Simulation summary

r²SCAN predicts that a Zn atom (bonded to 5 O; to 4 O without the defect; 3.76 Å from the defect) at interstitial H (charge +1; as a hydroxyl; nearest metals Zn at 2.3 Å, In at 2.5 Å, In at 2.6 Å, Ga at 2.8 Å and Zn at 3.0 Å) in amorphous InGaZnO4 (remark: not checked against measurements; a learned potential made the glass; without the cell's charged background, about 0.2 eV higher per unit of positive charge; with the core hole its sign may differ) has a ΔEB(Zn 1s, initial state) with respect to the pristine-film Zn average of 0.14 eV and a Zn 1s binding energy shift in the initial-state approximation, relative to the same atom without the defect of 0.21 eV.

r²SCAN gives a Zn atom (bonded to 4 O; 3.34 Å from the defect) at interstitial H (charge -1; as a hydroxyl; nearest metals Ga at 2.3 Å, Zn at 2.4 Å, Ga at 2.7 Å, Ga at 2.8 Å and Zn at 2.9 Å) in amorphous gallium zinc oxide with an atomic Ga:Zn ratio of 1:2 (remark: not checked against measurements; a learned potential made the glass; metals trap two of the electrons, and in HSE06 such forms are almost never as stable as charge +1; without the cell's charged background, about 0.2 eV higher per unit of positive charge; with the core hole its sign may differ) a ΔEB(Zn 1s, initial state) with respect to the pristine-film Zn average of 0.41 eV and a Zn 1s binding energy shift in the initial-state approximation, relative to the same atom without the defect of 0.14 eV.

r²SCAN gives a Zn atom (bonded to 4 O; 3.23 Å from the defect) at an O vacancy (charge +2; the missing O was bonded to 3 In and 1 Zn; nearest metals Zn at 1.7 Å, In at 2.6 Å, In at 2.7 Å, In at 2.8 Å and Zn at 3.2 Å) in amorphous indium zinc oxide with an atomic In:Zn ratio of 1:3 (remark: not checked against measurements; a learned potential made the glass; includes a lasting rearrangement of the glass; without the cell's charged background, about 0.2 eV higher per unit of positive charge; with the core hole its sign may differ) a ΔEB(Zn 1s, initial state) with respect to the pristine-film Zn average of 0.16 eV and a Zn 1s binding energy shift in the initial-state approximation, relative to the same atom without the defect of 0.13 eV.

r²SCAN gives a Zn atom (bonded to 4 O; 3.90 Å from the defect) at an O vacancy holding one H (charge +1; as H on metal; the missing O was bonded to 1 In and 2 Ga; nearest metals Ga at 1.9 Å, Ga at 1.9 Å, In at 2.7 Å, Zn at 3.4 Å and In at 3.5 Å) in amorphous 1:3:2 indium-gallium-zinc oxide (remark: not checked against measurements; a learned potential made the glass; without the cell's charged background, about 0.2 eV higher per unit of positive charge; with the core hole its sign may differ) a ΔEB(Zn 1s, initial state) with respect to the pristine-film Zn average of 0.65 eV and a Zn 1s binding energy shift in the initial-state approximation, relative to the same atom without the defect of 0.10 eV.

r²SCAN predicts that a Zn atom (bonded to 4 O; 2.59 Å from the defect) at interstitial H (charge +1; as a hydroxyl; nearest metals Ga at 2.4 Å, Zn at 2.4 Å, Zn at 2.6 Å, Ga at 3.2 Å and Zn at 3.4 Å) in amorphous In-Ga-Zn oxide (In:Ga:Zn = 1:3:6) (remark: not checked against measurements; a learned potential made the glass; without the cell's charged background, about 0.2 eV higher per unit of positive charge; with the core hole its sign may differ) has a ΔEB(Zn 1s, initial state) with respect to the pristine-film Zn average of 0.33 eV and a Zn 1s binding energy shift in the initial-state approximation, relative to the same atom without the defect of 0.20 eV.

r²SCAN predicts that a Zn atom (bonded to 4 O; 3.36 Å from the defect) at an O vacancy (charge 0; the missing O was bonded to 1 Ga and 2 Zn; nearest metals Ga at 1.6 Å, Zn at 1.6 Å, Zn at 1.7 Å, Zn at 3.2 Å and Ga at 3.3 Å) in amorphous gallium zinc oxide with an atomic Ga:Zn ratio of 1:5 (remark: not checked against measurements; a learned potential made the glass; with the core hole its sign may differ) has a ΔEB(Zn 1s, initial state) with respect to the pristine-film Zn average of 0.29 eV and a Zn 1s binding energy shift in the initial-state approximation, relative to the same atom without the defect of -0.07 eV.

r²SCAN gives a Zn atom (bonded to 4 O; 2.81 Å from the defect) at an O vacancy holding one H (charge -1; as H on metal; the missing O was bonded to 4 Zn; nearest metals Zn at 1.9 Å, Zn at 2.1 Å, Zn at 2.1 Å, Zn at 2.8 Å and Zn at 3.0 Å) in amorphous 1:1:4 indium-gallium-zinc oxide (remark: not checked against measurements; a learned potential made the glass; it may ionize in a larger cell; metals trap two of the electrons, and in HSE06 such forms are almost never as stable as charge +1; without the cell's charged background, about 0.2 eV higher per unit of positive charge; with the core hole its sign may differ) a ΔEB(Zn 1s, initial state) with respect to the pristine-film Zn average of 0.41 eV and a Zn 1s binding energy shift in the initial-state approximation, relative to the same atom without the defect of 0.11 eV.

r²SCAN predicts that a Zn atom (bonded to 4 O; 3.94 Å from the defect) at an O vacancy (charge 0; the missing O was bonded to 2 Ga and 2 Zn; nearest metals Ga at 1.4 Å, Ga at 1.6 Å, Zn at 2.1 Å, Zn at 2.6 Å and Ga at 3.4 Å) in amorphous Ga-Zn oxide (Ga:Zn = 2:1) (remark: not checked against measurements; a learned potential made the glass; with the core hole its sign may differ) has a ΔEB(Zn 1s, initial state) with respect to the pristine-film Zn average of -0.27 eV and a Zn 1s binding energy shift in the initial-state approximation, relative to the same atom without the defect of -0.03 eV.

r²SCAN predicts that a Zn atom (bonded to 4 O; 2.57 Å from the defect) at interstitial H (charge -1; as a hydroxyl; nearest metals Zn at 2.5 Å, Zn at 2.6 Å, Zn at 2.6 Å, In at 2.9 Å and In at 2.9 Å) in amorphous 5:1:3 indium-gallium-zinc oxide (remark: not checked against measurements; a learned potential made the glass; metals trap two of the electrons, and in HSE06 such forms are almost never as stable as charge +1; includes a lasting rearrangement of the glass; without the cell's charged background, about 0.2 eV higher per unit of positive charge; with the core hole its sign may differ) has a ΔEB(Zn 1s, initial state) with respect to the pristine-film Zn average of 0.03 eV and a Zn 1s binding energy shift in the initial-state approximation, relative to the same atom without the defect of -0.53 eV.

r²SCAN predicts that a Zn atom (bonded to 4 O; 2.69 Å from the defect) at interstitial H (charge -1; as a hydroxyl; nearest metals In at 2.6 Å, Zn at 2.6 Å, In at 2.6 Å, Zn at 2.7 Å and In at 2.9 Å) in amorphous In-Zn oxide (In:Zn = 1:1) (remark: not checked against measurements; a learned potential made the glass; it may ionize in a larger cell; metals trap two of the electrons, and in HSE06 such forms are almost never as stable as charge +1; without the cell's charged background, about 0.2 eV higher per unit of positive charge; with the core hole its sign may differ) has a ΔEB(Zn 1s, initial state) with respect to the pristine-film Zn average of 0.19 eV and a Zn 1s binding energy shift in the initial-state approximation, relative to the same atom without the defect of 0.08 eV.

r²SCAN predicts that a Zn atom (bonded to 6 O; to 4 O without the defect; 3.45 Å from the defect) at an O vacancy (charge 0; the missing O was bonded to 1 In and 2 Ga; nearest metals In at 1.1 Å, Ga at 1.5 Å, Ga at 3.2 Å, Ga at 3.3 Å and Ga at 3.4 Å) in amorphous 1:4:1 indium-gallium-zinc oxide (remark: not checked against measurements; a learned potential made the glass; includes a lasting rearrangement of the glass; with the core hole its sign may differ) has a ΔEB(Zn 1s, initial state) with respect to the pristine-film Zn average of -0.04 eV and a Zn 1s binding energy shift in the initial-state approximation, relative to the same atom without the defect of -0.50 eV.

r²SCAN gives a Zn atom (bonded to 4 O; 2.40 Å from the defect) at interstitial H (charge -1; as a hydroxyl; nearest metals Zn at 2.4 Å, In at 2.5 Å, Zn at 2.7 Å, Zn at 2.7 Å and In at 2.9 Å) in amorphous In-Ga-Zn oxide (In:Ga:Zn = 2:1:2) (remark: not checked against measurements; a learned potential made the glass; metals trap two of the electrons, and in HSE06 such forms are almost never as stable as charge +1; includes a lasting rearrangement of the glass; without the cell's charged background, about 0.2 eV higher per unit of positive charge; with the core hole its sign may differ) a ΔEB(Zn 1s, initial state) with respect to the pristine-film Zn average of 0.04 eV and a Zn 1s binding energy shift in the initial-state approximation, relative to the same atom without the defect of -0.02 eV.